DFT results

1. amorphous SiO2 with 4.1 OH per nm², C atom (in C11H24N3Zr; bonded to 3 H and N; C-N 1.44 Å; one of 2 alike) of reacted ZrCp(NMe2)3 (turned into C11H24N3Zr (with H from the slab, on O)), coverage 0.69 per nm²: r2SCAN ΔSCF on r2SCAN+rVV10 geometries (remark: its lab check passed, but had no case like this; one small patch, and a learned potential made the glass; the surface is metastable, as it has a lower form; other products may be lower) core-level C 1s binding energy (from the vacuum level of the adsorbate-free surface, calibrated to one measured line) 290.40 eV